Simulation summary

r²SCAN+rVV10 gives the (0001) rhombohedral CaSc2Se4 surface (R-3m) an E_surf of 0.1 J m⁻². DFT-r2SCAN predicts that the (131) monoclinic Ba5SrO6 surface (C2/m) has an E_surf of 0.4 J m⁻². DFT-r2SCAN gives the (11-1) monoclinic CsSr3Cu11AuO16 surface (C2/m) an E_surf of 0.6 J m⁻². DFT-r2SCAN gives the (101) surface of Ru3Si (P4/mmm) an E_surf of 2.6 J m⁻². DFT-r2SCAN predicts that the (0001) surface of Ba3ZnO4 (R-3c) (remark: may be polar) has an E_surf of 0.8 J m⁻². DFT-r2SCAN predicts that the (10-11) surface of BaPdAs (P63/mmc) has an E_surf of 0.8 J m⁻². DFT-r2SCAN gives the (212) orthorhombic CoAlGe surface (Pnma) (nonmagnetic calculation) an E_surf of 1.4 J m⁻². DFT-r2SCAN gives the (010) triclinic Fr2Mo2O7 surface (P-1) an E_surf of 0.2 J m⁻². DFT-r2SCAN predicts that the (10-10) hexagonal Sr2Th3CSb3 surface (P63/mcm) has an E_surf of 0.7 J m⁻². DFT-r2SCAN gives the (110) orthorhombic K3AuO2 surface (Ibam) an E_surf of 0.5 J m⁻². DFT-r2SCAN predicts that the (114) surface of ScCo2P2 (I4/mmm) has an E_surf of 1.7 J m⁻². r²SCAN+rVV10 predicts that the (1-10) triclinic Ba2PdH4 surface (P1) has an E_surf of 0.7 J m⁻².